Computed values

Task: estimate the PBEsol result for Al diffusion along the coincidence interface of Ru(0001) with Ta-terminated WC-type TaN(0001) (matched at 16:13 surface cells, rotated by 13.9°, TaN strained by 2.2% and 2.2%) (remark: the same calculation in r2SCAN missed its lab check; an idealized interface).
Answer: migration energy of the substitutional aluminum–ruthenium vacancy complex along [2-1-10] 2.50 eV and migration energy of the substitutional aluminum–ruthenium vacancy complex along [01-10] 2.50 eV